Simulation summary

Task: estimate the PBEsol+SOC result for As_Pd in A15 V3Pd (doped with 25% arsenic).
Answer: density of states within about 0.4 eV of the Fermi level 1.061 states/eV per atom

Task: estimate the WC result for neutral v_S (next to 1 Bi and 5 Sr) in Sr3BiS4 (#139) (32-atom supercell).
Answer: density of states within about 0.4 eV of the Fermi level 0.276 states/eV per atom

Task: estimate the DFT-HSE06 result for TiMo (#59).
Answer: density of states within about 0.4 eV of the Fermi level 0.819 states/eV per atom

Q: What does DFT (LDA) give for Zr6In2N (#225)?
A: The density of states within about 0.4 eV of the Fermi level is 0.981 states/eV per atom.

Q: What does mTASK give for neutral Bi_Yb in YbBi2O4Br (#123) (32-atom supercell)?
A: The density of states within about 0.4 eV of the Fermi level is 0.260 states/eV per atom.

Q: What does DFT-PBEsol give for Sr2GeAsSb (P-1)?
A: The density of states within about 0.4 eV of the Fermi level is 0.190 states/eV per atom.

Q: What does r2SCAN+rVV10 give for Mo substituting for Hf (next to 6 Hf and 8 Mn) in Hf3Mn2Ir (P4/mmm) (16.7% Mo)?
A: The density of states within about 0.4 eV of the Fermi level is 0.352 states/eV per atom, the net spin moment of the cell is 0.000 μB and the largest spin moment on one atom is 0.000 μB.

Q: What does DFT (LDA) give for ordered PtSe1.5Te0.5 (#11)?
A: The density of states within about 0.4 eV of the Fermi level is 0.337 states/eV per atom.

Task: estimate the HSE06+D3(BJ) result for a neutral S-on-Te antisite in Hf3Zr2S8Te2 (P-3m1) (45-atom cell).
Answer: density of states within about 0.4 eV of the Fermi level 0.156 states/eV per atom

Q: What does DFT-r2SCAN give for Mn3Fe6SiGe2 (#71)?
A: The density of states within about 0.4 eV of the Fermi level is 0.990 states/eV per atom, the spin polarisation near the Fermi level is -9.77 % and the largest spin moment on one atom is 2.322 μB.

Q: What does DFT-PBEsol give for Sc4ZrCu (P4/mmm)?
A: The density of states within about 0.4 eV of the Fermi level is 1.335 states/eV per atom.

Q: What does DFT-r2SCAN give for Zr4InBi (#65)?
A: The density of states within about 0.4 eV of the Fermi level is 0.760 states/eV per atom.

Q: What does DFT-PBEsol give for MgMnIn4Se5S3 (P1)?
A: The density of states within about 0.4 eV of the Fermi level is 0.138 states/eV per atom, the spin polarisation near the Fermi level is 59.43 %, the largest spin moment on one atom is 4.064 μB and the energy of mixing from MgMnIn4S8 and MgMnIn4Se8 in the R3m structure is 12.04 meV/atom.

Task: estimate the SCAN+rVV10 result for Rh_Ir in Mo3Ir (#223) (substitution level 1/8).
Answer: density of states within about 0.4 eV of the Fermi level 1.013 states/eV per atom

Q: What does rev-vdW-DF2 give for HfTaNb6 (Amm2)?
A: The density of states within about 0.4 eV of the Fermi level is 1.390 states/eV per atom.

Q: What does HSEsol give for Ta_Sb in enargite-type Cu3SbS4 (substitution level 1/4)?
A: The density of states within about 0.4 eV of the Fermi level is 0.015 states/eV per atom.

Task: estimate the DFT-HSE06 result for Mn substituting for Au in A15 Ta3Au (Pm-3n) (1 in 8).
Answer: density of states within about 0.4 eV of the Fermi level 0.799 states/eV per atom

Task: estimate the EV93 result for Ba6Os2N6O (#148).
Answer: density of states within about 0.4 eV of the Fermi level 0.366 states/eV per atom, spin polarisation near the Fermi level 52.43 % and largest spin moment on one atom 0.680 μB

Q: What does DFT-r2SCAN give for V4W3 (C2/m)?
A: The density of states within about 0.4 eV of the Fermi level is 0.969 states/eV per atom.

Task: estimate the HISS result for Fe3Pt4Cu (#123).
Answer: density of states within about 0.4 eV of the Fermi level 0.279 states/eV per atom, spin polarisation near the Fermi level -23.63 % and largest spin moment on one atom 3.557 μB

Q: What does HSEsol give for V4Co3Ru (Im-3m)?
A: The density of states within about 0.4 eV of the Fermi level is 0.427 states/eV per atom, the spin polarisation near the Fermi level is 67.52 % and the largest spin moment on one atom is 1.786 μB.

Q: What does GAM give for YTi2Rh2 (#139)?
A: The density of states within about 0.4 eV of the Fermi level is 0.966 states/eV per atom.

Task: estimate the BEEF-vdW result for Na_Sr in Sr2N2I (#2) (substitution level 1/12).
Answer: density of states within about 0.4 eV of the Fermi level 0.434 states/eV per atom

Q: What does vdW-DF-C09 give for Ta_Y (next to 10 Ga and 3 Ni) in Y2RuNiGa4 (#38) (substitution level 1/8)?
A: The density of states within about 0.4 eV of the Fermi level is 0.603 states/eV per atom.

Task: estimate the DFT-r2SCAN result for V2MoPd (#129) (remark: doubtful: the average over energy may be far from the value at the Fermi level itself, and can even change the other way).
Answer: density of states within about 0.4 eV of the Fermi level 0.798 states/eV per atom

Task: estimate the MS-PBEl result for Ni_Pt (4-fold site) in Y2Pt3ZnGa4 (#21) (substitution level 1/9).
Answer: density of states within about 0.4 eV of the Fermi level 0.480 states/eV per atom

Q: What does TM give for Pd5Au2Sb (#12)?
A: The density of states within about 0.4 eV of the Fermi level is 0.459 states/eV per atom.

Q: What does TM give for a neutral N-on-S antisite in Sc2NS (P63/mmc) (32-atom cell)?
A: The density of states within about 0.4 eV of the Fermi level is 0.341 states/eV per atom.

Task: estimate the vdW-DF3-opt2 result for In substituting for Hf in Hf2Ge (I4/mcm) (1 in 16).
Answer: density of states within about 0.4 eV of the Fermi level 0.515 states/eV per atom

Task: estimate the OFR2 result for Sc_Ti in 1T-TiTe2 (#164) (substitution level 1/9).
Answer: density of states within about 0.4 eV of the Fermi level 0.409 states/eV per atom

Task: estimate the DFT-r2SCAN result for UCu5 (F-43m).
Answer: density of states within about 0.4 eV of the Fermi level 1.552 states/eV per atom

Task: estimate the DFT-HSE06 result for Nb_V in Ti4VN4 (#87) (substitution level 1/4).
Answer: density of states within about 0.4 eV of the Fermi level 0.309 states/eV per atom